{"formula": "hexagonal La3 Mg3 Pd1 Pt2", "sg": "P6̄2m, #189", "case": "(101̄0)-oriented surface, 13.2 Å thick", "xc": "hybrid DFT (HSE06)", "remark": "doubtful: it includes the strain energy of another functional's geometry", "E_surf [J/m^2]": 1.03}
{"formula": "Au4Ag3In2", "sg": "C2/m", "xc": "DFT-PBEsol", "bulk modulus B0 [GPa]": 127}
{"formula": "rhombohedral ordered InTe₀.₅S₀.₅", "sg": "R3m, #160", "case": "two-dimensional crystal, layer count 3", "xc": "r²SCAN+D3(BJ)", "remark": "doubtful", "ionisation energy [eV]": 5.93}
{"formula": "CsEuS2", "sg": "R-3m", "case": "(11-20) surface, 4.1 Å film", "xc": "SCAN+rVV10", "ionisation energy [eV]": 4.65}